Calculations on monoclinic Ag2MgY8 in C2/m with r²SCAN yield a Curie-Weiss temperature θCW of 29 K.
Calculations on Sc5In in Cmmm with r²SCAN yield a Curie-Weiss temperature θCW of 34 K.
With r²SCAN, we obtain for cubic CoPtTiZn in F-43m a Curie-Weiss temperature θCW of 238 K.
With r²SCAN, we obtain for cubic FeMoNbTa in F-43m a Curie-Weiss temperature θCW of -34 K.
Calculations on tetragonal Hf2Sb in I4/mmm with r²SCAN yield a Curie-Weiss temperature θCW of 58 K and a maximum magnon velocity v_max of 53 km s⁻¹.
Calculations on orthorhombic B2FeMo2 in Immm with r²SCAN yield a Curie-Weiss temperature θCW of 112 K.
In experiments on CoLuSn (Pnma), the Curie-Weiss temperature is 31 K (TiNiSi type). Calculations on orthorhombic CoLuSn in Pnma with r²SCAN yield a Curie-Weiss temperature θCW of -105 K.
With r²SCAN, we obtain for triclinic CrFr2NiS4 in P-1 a Curie-Weiss temperature θCW of -203 K.
With r²SCAN, we obtain for cubic AgF6HgRb2 in Fm-3m a Curie-Weiss temperature θCW of 41 K.
Calculations on orthorhombic Co3Rh3V2 in Pmmm with r²SCAN yield a Curie-Weiss temperature θCW of -516 K, a spin-wave exchange stiffness D of 1380 meV Å² and a magnetic exchange stiffness (Aex) of 19 pJ/m.
Calculations on monoclinic CrF4In2 in P2/m with r²SCAN yield a Curie-Weiss temperature θCW of 3.2 K.
Calculations on orthorhombic Eu2H4Pd in Pnma with r2SCAN+U yield a Curie-Weiss temperature θCW of 25 K.
Calculations on orthorhombic B14FeMg in Imma with r²SCAN (remark: With all its spins parallel, the crystal lies 141 meV per spin above this order in r2SCAN, which is far more than in the model. So its spins don't follow the model, and none of these values can be relied on) yield a Curie-Weiss temperature θCW of -385 K.
With r²SCAN, we obtain for cubic AlCoCr4S8 in F-43m a Curie-Weiss temperature θCW of -18 K.
With r²SCAN, we obtain for tetragonal CoScSn in P4/nmm (remark: With all its spins parallel, the crystal lies 24 meV per spin above this order in r2SCAN, which is far less than in the model. So its spins don't follow the model, and none of these values can be relied on) a Curie-Weiss temperature θCW of -66 K.
Calculations on cubic CoPdScZn in F-43m with r²SCAN yield a Curie-Weiss temperature θCW of -68 K.
With r²SCAN, we obtain for orthorhombic La2Mg2Y3 in Cmmm a Curie-Weiss temperature θCW of 7.3 K.
With r²SCAN, we obtain for orthorhombic Ir3Ni in Pmmm a Curie-Weiss temperature θCW of 41 K.
Calculations on monoclinic Ca2NiO6Rh in C2/m with r²SCAN yield a Curie-Weiss temperature θCW of 18 K.
With r²SCAN, we obtain for tetragonal Fe3ScZr2 in P4/mmm (remark: With all its spins parallel, the crystal lies 4.1 meV per spin above this order in r2SCAN, which is far more than in the model. So its spins don't follow the model, and none of these values can be relied on) a Curie-Weiss temperature θCW of 988 K.
With r²SCAN, we obtain for hexagonal ordered Ti3In0.5Ga0.5 in P-6m2 a Curie-Weiss temperature θCW of -437 K.
Calculations on rhombohedral Nb3Pt2V3 in R32 with r²SCAN yield a Curie-Weiss temperature θCW of 37 K.
With r2SCAN+U+rVV10, we obtain for orthorhombic Br5LiMnRb2 in Cmc2_1 a Curie-Weiss temperature θCW of -5.7 K.
With r²SCAN, we obtain for YScTi2Ge2 in P4mm a Curie-Weiss temperature θCW of 195 K and a maximum magnon velocity v_max of 11 km s⁻¹.